Relaxed structures from a DFT study of SiH3 adsorbed on bare monoclinic HfO2(-111)

They can include metastable forms and reference structures, such as a clean host or a free molecule. Learned potentials proposed many of the starting structures, and made any amorphous part.

A slab (H3Hf36O72Si, net moment 1 μB), relaxed in r2SCAN+rVV10 with the first 36 atoms held:
112
Lattice="11.8704 0 0 -4.9449 11.0328 0 0 0 26" pbc="T T F"
O 7.925 3.174 5
O 2.319 6.852 5
O -3.286 10.529 5
O 10.59 0.415 5.448
O 4.985 4.093 5.448
O -0.62 7.771 5.448
O 4.385 0.5 5.553
O -1.22 4.177 5.553
O 5.045 7.855 5.553
O 8.164 0.628 5.949
Hf 9.442 2.306 5.904
O 2.559 4.306 5.949
Hf 3.837 5.984 5.904
O -3.046 7.983 5.949
Hf -1.768 9.662 5.904
O 1.771 1.988 6.135
O 8.036 5.665 6.135
O 2.431 9.343 6.135
Hf 3.791 2.556 6.16
Hf -1.815 6.234 6.16
Hf 4.451 9.911 6.16
Hf 6.25 0.095 6.445
Hf 0.579 0.316 6.425
Hf 0.645 3.773 6.445
Hf 6.844 3.994 6.425
Hf 6.91 7.45 6.445
Hf 1.239 7.671 6.425
O 5.826 2.099 6.943
O 0.221 5.776 6.943
O 6.486 9.454 6.943
O -0.571 2.208 7.154
O 5.695 5.886 7.154
O 0.089 9.564 7.154
O 8.513 3.061 7.492
O 2.908 6.738 7.492
O -2.697 10.416 7.492
O 3.74 2.897 8.129
O -1.874 6.551 8.133
O 4.395 10.245 8.131
O 6.637 0.183 8.498
O 1.027 3.857 8.504
O 7.297 7.538 8.496
O 0.231 0.267 8.736
O 6.49 3.94 8.733
O 0.884 7.615 8.727
Hf 5.485 2.024 9.033
Hf -0.119 5.7 9.035
Hf 6.144 9.383 9.033
O 4.218 0.427 9.193
O 4.875 7.787 9.199
Hf -0.295 2.241 9.316
O -1.383 4.103 9.254
Hf 5.981 5.92 9.273
Hf 0.376 9.592 9.274
Hf 8.534 3.534 9.502
Hf 2.933 7.217 9.5
Hf -2.668 10.879 9.474
O 9.629 1.675 9.565
O 4.041 5.35 9.575
O -1.572 9.025 9.561
Hf 8.37 0.078 9.742
Hf 2.771 3.767 9.734
Hf -2.842 7.432 9.741
O 1.798 1.832 10.03
O 8.025 5.514 10.043
O 2.417 9.186 10.035
O 7.22 1.926 10.286
O 1.615 5.599 10.28
O -3.991 9.28 10.276
O 4.51 2.881 10.642
O -1.076 6.588 10.639
O 5.181 10.256 10.641
O -0.25 2.585 11.341
O 5.998 6.402 11.28
O 0.384 10.064 11.284
O 3.219 7.244 11.623
O -2.404 10.934 11.604
O 8.807 3.58 11.655
O 2.411 3.668 11.823
O -3.185 7.369 11.817
O 3.05 11.011 11.812
Hf 1.459 1.704 12.219
Hf 7.607 1.986 12.34
Hf 7.647 5.468 12.345
Hf 2 5.672 12.336
Hf 2.075 9.133 12.342
Hf -3.61 9.353 12.334
Hf 4.46 3.223 12.611
O 6.464 3.79 12.604
Hf -1.135 6.928 12.604
O 0.881 7.465 12.624
Hf 5.119 10.586 12.614
O 0.248 0.108 12.725
O 6.357 8.816 12.812
O 5.696 1.471 12.857
Hf -1.292 3.594 12.877
O 0.102 5.145 12.892
Hf 5.067 7.161 12.869
Hf -0.516 10.822 12.883
O 9.49 1.526 13.12
O 3.858 5.266 13.221
O -1.738 8.963 13.215
O 3.264 1.671 13.299
O -2.35 5.42 13.286
O 3.927 9.042 13.325
O 6.573 6.277 13.776
O 0.992 9.949 13.776
O 0.437 2.582 13.856
H 10.973 0.976 15.423
Si 0.251 1.921 15.355
H 1.484 1.138 15.655
H 0.077 2.989 16.367

A slab (H3Hf36O72Si, net moment 1 μB), relaxed in r2SCAN+rVV10 with the first 36 atoms held:
112
Lattice="11.8704 0 0 -4.9449 11.0328 0 0 0 26" pbc="T T F"
O 7.925 3.174 5
O 2.319 6.852 5
O -3.286 10.529 5
O 10.59 0.415 5.448
O 4.985 4.093 5.448
O -0.62 7.771 5.448
O 4.385 0.5 5.553
O -1.22 4.177 5.553
O 5.045 7.855 5.553
O 8.164 0.628 5.949
Hf 9.442 2.306 5.904
O 2.559 4.306 5.949
Hf 3.837 5.984 5.904
O -3.046 7.983 5.949
Hf -1.768 9.662 5.904
O 1.771 1.988 6.135
O 8.036 5.665 6.135
O 2.431 9.343 6.135
Hf 3.791 2.556 6.16
Hf -1.815 6.234 6.16
Hf 4.451 9.911 6.16
Hf 6.25 0.095 6.445
Hf 0.579 0.316 6.425
Hf 0.645 3.773 6.445
Hf 6.844 3.994 6.425
Hf 6.91 7.45 6.445
Hf 1.239 7.671 6.425
O 5.826 2.099 6.943
O 0.221 5.776 6.943
O 6.486 9.454 6.943
O -0.571 2.208 7.154
O 5.695 5.886 7.154
O 0.089 9.564 7.154
O 8.513 3.061 7.492
O 2.908 6.738 7.492
O -2.697 10.416 7.492
O 3.74 2.898 8.129
O -1.874 6.551 8.133
O 4.394 10.245 8.13
O 6.636 0.184 8.499
O 1.028 3.858 8.505
O 7.297 7.538 8.496
O 0.232 0.267 8.732
O 6.49 3.94 8.734
O 0.884 7.616 8.728
Hf 5.485 2.025 9.035
Hf -0.118 5.7 9.035
Hf 6.143 9.383 9.031
O 4.218 0.427 9.191
O 4.874 7.788 9.196
Hf -0.296 2.24 9.315
O -1.382 4.102 9.258
Hf 5.982 5.92 9.273
Hf 0.375 9.593 9.274
Hf 8.533 3.532 9.502
Hf 2.933 7.217 9.501
Hf -2.667 10.879 9.473
O 9.627 1.674 9.559
O 4.042 5.351 9.579
O -1.572 9.026 9.562
Hf 8.368 0.081 9.742
Hf 2.771 3.769 9.735
Hf -2.842 7.432 9.742
O 1.795 1.834 10.034
O 8.028 5.511 10.043
O 2.417 9.188 10.036
O 7.22 1.928 10.29
O 1.614 5.599 10.284
O -3.99 9.283 10.275
O 4.503 2.873 10.644
O -1.073 6.589 10.639
O 5.181 10.257 10.636
O -0.263 2.571 11.345
O 6.008 6.415 11.274
O 0.386 10.068 11.285
O 3.218 7.249 11.622
O -2.398 10.937 11.604
O 8.815 3.573 11.655
O 2.41 3.672 11.826
O -3.181 7.372 11.816
O 3.049 11.016 11.812
Hf 1.452 1.7 12.214
Hf 7.649 5.469 12.344
Hf 2.005 5.674 12.341
Hf 2.079 9.135 12.34
Hf -3.607 9.356 12.333
Hf 7.609 1.987 12.351
Hf 4.458 3.228 12.611
O 6.459 3.794 12.575
Hf -1.131 6.934 12.602
O 0.884 7.468 12.624
Hf 5.125 10.587 12.608
O 0.25 0.111 12.73
O 6.364 8.818 12.812
O 5.692 1.478 12.869
Hf -1.3 3.591 12.869
O 0.101 5.153 12.903
Hf 5.071 7.162 12.863
Hf -0.514 10.824 12.885
O 9.502 1.517 13.127
O 3.883 5.275 13.196
O -1.736 8.968 13.218
O 3.248 1.677 13.317
O -2.345 5.422 13.276
O 3.932 9.044 13.322
O 0.458 2.636 13.845
O 6.577 6.277 13.773
O 0.994 9.951 13.775
H 2.135 4.11 15.099
Si 1.038 3.116 15.303
H 1.574 1.956 16.056
H -0.048 3.775 16.07

A slab (H3Hf36O72Si, net moment 1 μB), relaxed in r2SCAN+rVV10 with the first 36 atoms held:
112
Lattice="11.8704 0 0 -4.9449 11.0328 0 0 0 26" pbc="T T F"
O 7.925 3.174 5
O 2.319 6.852 5
O -3.286 10.529 5
O 10.59 0.415 5.448
O 4.985 4.093 5.448
O -0.62 7.771 5.448
O 4.385 0.5 5.553
O -1.22 4.177 5.553
O 5.045 7.855 5.553
O 8.164 0.628 5.949
Hf 9.442 2.306 5.904
O 2.559 4.306 5.949
Hf 3.837 5.984 5.904
O -3.046 7.983 5.949
Hf -1.768 9.662 5.904
O 1.771 1.988 6.135
O 8.036 5.665 6.135
O 2.431 9.343 6.135
Hf 3.791 2.556 6.16
Hf -1.815 6.234 6.16
Hf 4.451 9.911 6.16
Hf 6.25 0.095 6.445
Hf 0.579 0.316 6.425
Hf 0.645 3.773 6.445
Hf 6.844 3.994 6.425
Hf 6.91 7.45 6.445
Hf 1.239 7.671 6.425
O 5.826 2.099 6.943
O 0.221 5.776 6.943
O 6.486 9.454 6.943
O -0.571 2.208 7.154
O 5.695 5.886 7.154
O 0.089 9.564 7.154
O 8.513 3.061 7.492
O 2.908 6.738 7.492
O -2.697 10.416 7.492
O 3.735 2.89 8.13
O -1.865 6.574 8.129
O 4.391 10.229 8.133
O 6.636 0.183 8.496
O 1.032 3.86 8.499
O 7.293 7.535 8.504
O 0.223 0.26 8.728
O 6.496 3.945 8.736
O 0.885 7.617 8.732
Hf 5.483 2.028 9.033
Hf -0.12 5.702 9.033
Hf 6.147 9.378 9.035
O 4.215 0.432 9.2
O -1.387 4.105 9.194
Hf -0.284 2.237 9.274
Hf 5.97 5.919 9.317
O 4.882 7.78 9.255
Hf 0.376 9.597 9.273
Hf 8.543 3.523 9.474
Hf 2.929 7.211 9.502
Hf -2.672 10.894 9.5
O 9.638 1.67 9.561
O 4.023 5.352 9.565
O -1.564 9.028 9.574
Hf 8.368 0.076 9.742
Hf 2.764 3.756 9.742
Hf -2.834 7.445 9.734
O 1.757 1.831 10.035
O 8.063 5.51 10.03
O 2.42 9.191 10.042
O 7.22 1.925 10.276
O 1.615 5.604 10.285
O -3.99 9.276 10.28
O 4.521 2.901 10.641
O -1.095 6.56 10.642
O 5.19 10.266 10.639
O -0.276 2.706 11.284
O 6.015 6.262 11.342
O 0.392 10.077 11.28
O 8.806 3.579 11.604
O -2.386 10.922 11.623
O 3.201 7.257 11.655
O 8.025 0.013 11.816
O 2.389 3.656 11.811
O -3.195 7.346 11.823
Hf 7.724 5.382 12.22
Hf 1.415 1.777 12.342
Hf 7.601 1.997 12.334
Hf 2.001 5.663 12.34
Hf 2.041 9.146 12.346
Hf -3.605 9.349 12.336
O 0.221 0.109 12.626
Hf 4.459 3.231 12.615
Hf -1.145 6.9 12.612
O 0.859 7.467 12.609
Hf 5.131 10.605 12.604
O 6.513 3.785 12.728
O 5.697 1.46 12.811
Hf -1.176 3.466 12.883
O 0.09 5.147 12.856
Hf 4.973 7.272 12.878
O 6.367 8.822 12.892
Hf -0.539 10.838 12.869
O 3.883 5.204 13.121
O 9.472 1.608 13.215
O -1.747 8.943 13.22
O 3.268 1.687 13.325
O -2.341 5.349 13.3
O 3.915 9.097 13.286
O 0.332 2.594 13.776
O 0.968 9.955 13.776
O 6.701 6.258 13.857
H 5.361 4.659 15.426
Si 6.516 5.593 15.356
H 7.744 4.799 15.646
H 6.358 6.658 16.373

A slab (H3Hf36O72Si, net moment 1 μB), relaxed in r2SCAN+rVV10 with the first 36 atoms held:
112
Lattice="11.8704 0 0 -4.9449 11.0328 0 0 0 26" pbc="T T F"
O 7.925 3.174 5
O 2.319 6.852 5
O -3.286 10.529 5
O 10.59 0.415 5.448
O 4.985 4.093 5.448
O -0.62 7.771 5.448
O 4.385 0.5 5.553
O -1.22 4.177 5.553
O 5.045 7.855 5.553
O 8.164 0.628 5.949
Hf 9.442 2.306 5.904
O 2.559 4.306 5.949
Hf 3.837 5.984 5.904
O -3.046 7.983 5.949
Hf -1.768 9.662 5.904
O 1.771 1.988 6.135
O 8.036 5.665 6.135
O 2.431 9.343 6.135
Hf 3.791 2.556 6.16
Hf -1.815 6.234 6.16
Hf 4.451 9.911 6.16
Hf 6.25 0.095 6.445
Hf 0.579 0.316 6.425
Hf 0.645 3.773 6.445
Hf 6.844 3.994 6.425
Hf 6.91 7.45 6.445
Hf 1.239 7.671 6.425
O 5.826 2.099 6.943
O 0.221 5.776 6.943
O 6.486 9.454 6.943
O -0.571 2.208 7.154
O 5.695 5.886 7.154
O 0.089 9.564 7.154
O 8.513 3.061 7.492
O 2.908 6.738 7.492
O -2.697 10.416 7.492
O 3.74 2.898 8.129
O -1.874 6.55 8.133
O 4.394 10.245 8.13
O 6.636 0.184 8.499
O 1.028 3.858 8.505
O 7.297 7.538 8.496
O 0.232 0.267 8.732
O 6.49 3.94 8.734
O 0.884 7.616 8.728
Hf 5.485 2.025 9.035
Hf -0.118 5.7 9.035
Hf 6.143 9.383 9.031
O 4.218 0.427 9.191
O 4.874 7.788 9.196
Hf -0.296 2.239 9.315
O -1.382 4.101 9.258
Hf 5.982 5.92 9.273
Hf 0.376 9.593 9.274
Hf 8.533 3.532 9.502
Hf 2.933 7.217 9.5
Hf -2.668 10.879 9.473
O 9.627 1.674 9.559
O 4.042 5.351 9.578
O -1.572 9.026 9.561
Hf 8.368 0.081 9.741
Hf 2.771 3.769 9.736
Hf -2.842 7.432 9.742
O 1.796 1.834 10.033
O 8.028 5.511 10.043
O 2.417 9.188 10.035
O 7.219 1.928 10.289
O 1.614 5.599 10.284
O -3.99 9.283 10.275
O 4.504 2.875 10.644
O -1.073 6.59 10.639
O 5.181 10.257 10.637
O -0.263 2.569 11.345
O 6.007 6.412 11.275
O 0.385 10.067 11.284
O 3.218 7.249 11.622
O -2.398 10.936 11.604
O 8.812 3.573 11.656
O 2.41 3.672 11.826
O -3.181 7.372 11.816
O 3.05 11.016 11.811
Hf 1.452 1.7 12.213
Hf 7.608 1.986 12.349
Hf 7.649 5.469 12.344
Hf 2.005 5.674 12.341
Hf 2.079 9.135 12.34
Hf -3.608 9.356 12.333
Hf 4.457 3.228 12.612
O 6.46 3.793 12.584
Hf -1.132 6.934 12.602
O 0.884 7.468 12.623
Hf 5.124 10.588 12.608
O 0.249 0.111 12.731
O 6.362 8.819 12.811
O 5.691 1.477 12.866
Hf -1.298 3.592 12.869
O 0.101 5.154 12.905
Hf 5.07 7.162 12.864
Hf -0.515 10.823 12.884
O 9.497 1.518 13.131
O 3.883 5.275 13.197
O -1.737 8.968 13.219
O 3.249 1.676 13.317
O -2.346 5.421 13.277
O 3.931 9.045 13.322
O 0.462 2.637 13.844
O 6.578 6.279 13.773
O 0.994 9.951 13.775
H 2.142 4.101 15.103
Si 1.041 3.109 15.304
H 1.575 1.944 16.052
H -0.042 3.768 16.074
